Computed values

crystal, space group, case, theory, E_vac − EF [eV]
LaRhPdIn2, P4/nmm, "(100) surface, 9.1 Å film", DFT-HSE06, 3.68
Al₂VTi₃N₂ (112̄0), No. 156, 4.4 Å film, r2SCAN+D3(BJ), 3.68